First-principles data

Calculations on CNC(CH3)NC* → CH3CNC* + CN* on Ru(0001) with optB88-vdW//rev-vdW-DF2 (remark: not checked against measurements) yield a reaction energy (each species adsorbed separately) of 0.54 eV.
Calculations on the step from cyclo[C(CH)CHCHCHCH]* and O* (initial state) to cyclo[C(C)CHCHCHCH]* and OH* (final state) on the Rh(211) facet with RPBE//rev-vdW-DF2 (remark: not checked against measurements) yield a reaction energy (each species adsorbed separately) of -0.54 eV.
With r2SCAN+rVV10//rev-vdW-DF2, we obtain for the surface reaction Hacac(ads) → acac(ads) + H(ads) on Mo(110) (Hacac: acetylacetone (enol), acac: acetylacetonate) (remark: not checked against measurements) a reaction energy (each species adsorbed separately) of -1.29 eV.
With r2SCAN+rVV10//rev-vdW-DF2, we obtain for BNB(ads) → BN(ads) + B(ads) on the Ir(211) surface (remark: not checked against measurements) a reaction energy (each species adsorbed separately) of -0.81 eV.